Simulation summary

PBEsol on r²SCAN geometries gives Cr on Ti's site in TiSi (Pnma) a magnetic moment of Cr of 1.14 μB.